Simulation summary

formula, space group, system, theory, remark, result
Sc₃K₃Se₂STe₃, Cm, -, r²SCAN+SOC, -, cell volume per atom 28.6 Å³/atom
Mo₄W₃Ta, Pmmm, at the lattice parameters of TaV₃Mo₄, DFT-r2SCAN, -, theoretical band gap 0.00 eV
Mg₂Cd₄STe₅, P3m1, -, DFT-PBEsol, -, cell volume per atom 32.1 Å³/atom
TaTiMn, Imma, -, HSE12, doubtful: it relaxed to a cell whose proportions differ from the given one's by over 8%, average DOS within approximately ±0.2 eV of the Fermi level 0.401 states/eV per atom
SnTi₆Te₂, P-62m, -, DFT-PBEsol, -, formation energy -0.40 eV/atom
ordered Y₂S₂Te₀.₅Se₀.₅, C2/m, -, DFT-HSE06, -, cell volume per atom 28.9 Å³/atom
ZnAu, P-6m2, at the lattice parameters of AuAl, HSE12s, doubtful, average Fermi velocity 11.38 10⁵ m/s
PtBr₂, P2₁/c, -, DFT-r2SCAN, -, largest normal-mode wavenumber at the simulation cell's Brillouin-zone center 242.2 1/cm